Calculated properties

## gaseous butanethiol (BuSH), C atom (bonded to 2 H and 2 C; the lower in binding energy of 2 such), free molecule
r²SCAN+rVV10 results
shortest C–H bond length: 1.09 Å
max. C-H bond distance: 1.10 Å
shortest C–C bond length: 1.52 Å
longest C–C bond: 1.53 Å

## non-crystalline SiO2 carrying 4.1 Si-CH3 terminations per nm² of surface, C atom (in a molecule with no bond to the surface; bonded to 3 H and N; one of 6 alike) of intact adsorbed ZrCp(NMe2)3, surface coverage 0.69 nm⁻²
r²SCAN+rVV10 results
remark: one small patch, and a learned potential made the glass
shortest C–H bond length: 1.09 Å
max. C-H bond distance: 1.10 Å
d(C–N): 1.45 Å
perpendicular height above the outermost heavy atom of the adsorbate-free substrate: 0.5 Å

## clean (0001) surface of ruthenium, C atom (bonded to 2 H, O and C) of intact adsorbed BuOH, surface coverage 0.99 nm⁻²
r²SCAN+rVV10 results
shortest C–H bond length: 1.09 Å
max. C-H bond distance: 1.10 Å
d(C–O): 1.45 Å
bond distance R(C–C): 1.51 Å
perpendicular height above the outermost heavy atom of the adsorbate-free substrate: 3.2 Å

## clean (110) surface of molybdenum, C atom (bonded to 3 H and C; C-C 1.53 Å) of intact adsorbed ZnEt2, surface coverage 0.89 nm⁻²
r²SCAN+rVV10 results
remark: at best metastable, as a reacted form is lower
shortest C–H bond length: 1.09 Å
max. C-H bond distance: 1.10 Å
perpendicular height above the outermost heavy atom of the adsorbate-free substrate: 4.1 Å

## β-Si3N4(0001) with 6.0 NH2 and 6.0 NH per nm², C atom (in C4H10Ga; bonded to 3 H and C; one of 2 alike) of the adsorbed product of the step N-H* + GaEt3 → N-GaEt2* + C2H6, coverage 0.67 per nm²
r²SCAN+rVV10 results
remark: the product may have lower forms
shortest C–H bond length: 1.09 Å
max. C-H bond distance: 1.10 Å
bond distance R(C–C): 1.53 Å
perpendicular height above the outermost heavy atom of the adsorbate-free substrate: 2.1 Å

## bare Ir(111), C atom (in C2H6N; bonded to 3 H and N; one of 2 alike) of reacted Sn(NMe2)4 (split into C6H18N3Sn (on Ir) and C2H6N (on Ir)), coverage 0.98 per nm²
r²SCAN+rVV10 results
remark: other products may be lower
shortest C–H bond length: 1.09 Å
max. C-H bond distance: 1.10 Å
d(C–N): 1.45 Å
perpendicular height above the outermost heavy atom of the adsorbate-free substrate: 3.0 Å

## clean (111) surface of rhodium, C atom (bonded to 3 H and Si; C-Si 1.89 Å) of intact adsorbed SiMe4, surface coverage 1.01 nm⁻²
r²SCAN+rVV10 results
shortest C–H bond length: 1.09 Å
max. C-H bond distance: 1.13 Å
perpendicular height above the outermost heavy atom of the adsorbate-free substrate: 2.8 Å

## clean (0001) face of Al2O3 in the alpha phase, C atom (in CH3; bonded to 3 H, and to Al of the surface) of reacted AlHMe2 (split into CH3Al (on O), H (on Al) and CH3 (on Al)), surface coverage 0.73 nm⁻²
r²SCAN+rVV10 results
remark: other products may be lower
shortest C–H bond length: 1.09 Å
max. C-H bond distance: 1.10 Å
C(adsorbate)-Al(surface) bond distance: 1.95 Å
perpendicular height above the outermost heavy atom of the adsorbate-free substrate: 2.5 Å

## bare AlN(10-10) surface, C atom (in C2H6N; bonded to 3 H and N; C-N 1.47 Å) of the adsorbed product of the step Hf(NMe2)4 → Hf(NMe2)3* + NMe2*, surface coverage 1.08 nm⁻²
r²SCAN+rVV10 results
remark: the product may have lower forms
shortest C–H bond length: 1.08 Å
max. C-H bond distance: 1.10 Å
perpendicular height above the outermost heavy atom of the adsorbate-free substrate: 2.6 Å

## bare TiN(100) surface, C atom (bonded to 3 H and C; one of 3 alike) of intact adsorbed NEt3, surface coverage 0.86 nm⁻²
r²SCAN+rVV10 results
shortest C–H bond length: 1.09 Å
max. C-H bond distance: 1.10 Å
bond distance R(C–C): 1.52 Å
perpendicular height above the outermost heavy atom of the adsorbate-free substrate: 2.8 Å

## bare CoSi2(111) slab whose topmost trilayer is Si–Co–Si, C atom (in C2H5Zn; bonded to 3 H and C) of reacted ZnEt2 (split into C2H5Zn (on Co and Si) and C2H5 (on Si)), surface coverage 0.91 nm⁻²
r²SCAN+rVV10 results
remark: other products may be lower
shortest C–H bond length: 1.09 Å
max. C-H bond distance: 1.10 Å
bond distance R(C–C): 1.52 Å
perpendicular height above the outermost heavy atom of the adsorbate-free substrate: 3.6 Å

## hydroxylated monoclinic HfO2(-111) surface (2.3 terminal OH/nm², 2.3 bridging OH/nm²), C atom (bonded to 2 H, N and C) of intact adsorbed (3-aminopropyl)triethoxysilane, surface coverage 0.76 nm⁻²
r²SCAN+rVV10 results
remark: partly dissociated, with a bond stretched by over 18%; a bond of the surface opens
shortest C–H bond length: 1.09 Å
max. C-H bond distance: 1.10 Å
d(C–N): 1.48 Å
bond distance R(C–C): 1.53 Å
perpendicular height above the outermost heavy atom of the adsorbate-free substrate: 1.7 Å